First-principles data

Crystal  Case  Theory  Mean Ni-O bond length [Å]  Mean Ni-N bond length [Å]  Shortest intermolecular C-H contact [Å]  Shortest intermolecular H-H contact [Å]  Shortest intermolecular C-C contact [Å]
solid Ni(tmeda)(acac)2  molecular crystal, space group Pc, 2 formula units per primitive cell  rev-vdW-DF2  2.032  2.181  2.68  2.12  3.48